With r2SCAN, we obtain for ReWB (space group P4/mbm, no. 127) an energy of formation of -0.25 eV/atom.